NH2/NH-terminated β-Si3N4(0001) (6.0 NH2 nm⁻², 6.0 NH nm⁻²), band of the scissor of NH2 bonded to Hf (2 modes per cell) at the reacting site after the step N-Hf(NH2)(NMe2)2* + NH3 → N-Hf(NH2)2(NMe2)* + HNMe2 (earlier: Hf(NMe2)4 binds at N-H and loses NMe2 as HNMe2, then NH3 replaces the grafted group's NMe2 with NH2, releasing HNMe2), 1.5 nm² surface cell
functional: r2SCAN+rVV10
remark: such values missed their lab check in r2SCAN+rVV10; the product may have lower forms
intensity-weighted mean harmonic frequency: 1539 cm-1
harmonic frequency with H replaced by D: 1143 cm-1

pristine Ir(111) slab, band of the up-and-down vibration of H bonded to three Ir (mixed with the in-plane vibration of H bonded to three Ir; 2 modes per cell) at the reacting site after the step SiH3* → SiH2* + H* (earlier: SiH4 dissociates at its bond to H), 1.0 nm² surface cell
functional: rev-vdW-DF2
remark: such values missed their lab check in r2SCAN+rVV10; one H had left the Si atom beforehand, which the equation doesn't show; the product may have lower forms
intensity-weighted mean harmonic frequency: 1316 cm-1

Q³ α-cristobalite SiO2(101) surface (4.9 SiOH nm⁻²), band of the antisymmetric Si-O stretch of O bonded to two Si and Y (one mode per cell) at the reacting site before the step Y-O-H* + HfCl4 → Y-O-HfCl3* + HCl (earlier: YCp3 binds at O-H and loses Cp as CpH, then H2O replaces the grafted group's Cp with OH, releasing CpH (twice)), 1.6 nm² surface cell
functional: rev-vdW-DF2
remark: such values missed their lab check in r2SCAN+rVV10; one OH had gained or lost an atom beforehand, which the equation doesn't show
harmonic vibrational wavenumber ν̃: 1021 cm-1

HfZrO4 (space group Pc), N on O's site next to W on Hf's site, polar orthorhombic phase, Hf and Zr in alternate (001) planes, charge +3, at a 3-fold site of O, C1 symmetry, local vibrational mode: the highest of 2, mainly a stretch of W-N
functional: RPBE at r2SCAN's lattice
remark: its lab check passed, but had no case like this; the structure may be metastable in r2SCAN
ω_harm: 894 cm-1

wurtzite AlN (space group P63mc), vacancy of Al next to interstitial H, charge -1, C1 but nearly Cs symmetry, local vibrational mode: the 3rd highest of 3, a bend or wag of H across its bond to N
functional: HSE06 at r2SCAN's lattice
ω_harm: 965 cm-1

amorphous InGaZnO4 with 6.9 OH/nm², band of the skeletal bend at Al bonded to four O (the lower in wavenumber of 2 such; 4 modes per cell) at the reacting site after the step O-AlMe(OiPr)* + H2O → O-Al(OH)(OiPr)* + CH4 (earlier: AlMe2(OiPr) monomer binds at O-H and loses Me as CH4), 1.2 nm² surface cell
functional: GGA-PBEsol
remark: such values missed their lab check in r2SCAN+rVV10; one small patch, and a learned potential made the glass; the product may have lower forms
intensity-weighted mean harmonic frequency: 430 cm-1

hexagonal GaN, Ge_Ga–F_i complex, charge 0, Cs symmetry, local vibrational mode: the 8th highest of 8 found about its light atoms, in a phonon gap
functional: r2SCAN meta-GGA
remark: its lab check passed, but had no case like this; further local modes may be missing
ω_harm: 388 cm-1

pristine Rh(111) slab, band of the rock of CH3 bonded to In (the 2nd highest in wavenumber of 3 such; one mode per cell) at the reacting site after the step InMe3 → InMe2* + Me*, 1.0 nm² surface cell
functional: GGA-PBEsol
remark: such values missed their lab check in r2SCAN+rVV10; the product may have lower forms
harmonic vibrational wavenumber ν̃: 655 cm-1

bare Si(001) slab with the (2×1) reconstruction, band of the wag of SiH2 bonded to C and Si (mixed with the umbrella of SiH3 bonded to Si; one mode per cell) at the reacting site after the step Si2H6(g) → Si2H5* + H* (at the two atoms of one dimer (bare Si and bare C)), 2.4 nm² surface cell
functional: rev-vdW-DF2
remark: the product may have lower forms
harmonic vibrational wavenumber ν̃: 718 cm-1

bare (-111) surface of monoclinic HfO2, band of the antisymmetric C-H stretch of CH3 bonded to N (the highest in wavenumber of 3 such; 2 modes per cell) at the reacting site after the step SiMe2(NMe2)2 → SiMe2(NMe2)* + NMe2*, 1.3 nm² surface cell
functional: r2SCAN+rVV10
remark: such values missed their lab check in r2SCAN+rVV10; the product may have lower forms
intensity-weighted mean harmonic frequency: 3123 cm-1
Morse-estimated fundamental ν_01: 2993 cm-1
harmonic frequency with H replaced by D: 2315 cm-1

4H-SiC, Mg_Si–Ti_Si complex, 4H polytype, charge 0, C1 symmetry, local vibrational mode: the 3rd highest of 4, mostly of atoms other than the defect's Mg, in a phonon gap
functional: HSE06 at r2SCAN's lattice
remark: its lab check passed, but had no case like this; the ground state's spin is unsure
ω_harm: 648 cm-1

hydroxylated α-Al2O3(0001) surface with 15.3 bridging OH groups per nm², band of the Hf-O stretch of O bonded to two Al and Hf (mixed with the Al-O stretch of O bonded to two Al and Hf; one mode per cell) at the reacting site before the step O-HfCl3* + H2O → O-HfCl2(OH)* + HCl (earlier: HfCl4 binds at O-H and loses Cl as HCl), 1.4 nm² surface cell
functional: GGA-PBEsol
remark: such values missed their lab check in r2SCAN+rVV10
harmonic vibrational wavenumber ν̃: 738 cm-1

rhombohedral perovskite LaAlO3, N_O–V_Al complex, charge +2, C1 symmetry, local vibrational mode: the 2nd highest of 3 found about its light atoms, an asymmetric O-N-O stretch
functional: RPBE at r2SCAN's lattice
remark: its lab check passed, but had no case like this
ω_harm: 1144 cm-1

(2×2)-O/Ru(0001), 0.25 ML in hcp hollow sites, band of the antisymmetric Ti-N stretch of N bonded to two C and Ti (mixed with the rock of CH3 bonded to N; one mode per cell) at the reacting site after the step Ti(NMe2)4 → Ti(NMe2)3* + NMe2*, 1.0 nm² surface cell
functional: rev-vdW-DF2
remark: such values missed their lab check in r2SCAN+rVV10; the product may have lower forms
harmonic vibrational wavenumber ν̃: 550 cm-1

pristine Mo(110) slab, band of the in-plane vibration of H bonded to three Mo (the lower in wavenumber of 2 such; one mode per cell) at the reacting site after the step C5H5* → C5H4* + H* (earlier: Cp is adsorbed alone), 1.1 nm² surface cell
functional: rev-vdW-DF2
remark: such values missed their lab check in r2SCAN+rVV10; the product may have lower forms
harmonic vibrational wavenumber ν̃: 768 cm-1

zircon-type HfSiO4, Al_Si–V_O complex, charge 0, Cs symmetry, local vibrational mode: the 2nd highest of 2, mainly a stretch of O-Al, in a phonon gap
functional: r2SCAN meta-GGA
remark: its lab check passed, but had no case like this
ω_harm: 825 cm-1
harmonic vibrational frequency with ¹⁸O substituted for ¹⁶O at an O site 1.72 Å from the defect Al atom: 798 cm-1

2H-WSe2, V_W–H_i complex, 2H polytype, at the measured lattice, charge -2, Cs but nearly C2v symmetry, local vibrational mode: the highest of 3
functional: RPBE
ω_harm: 1230 cm-1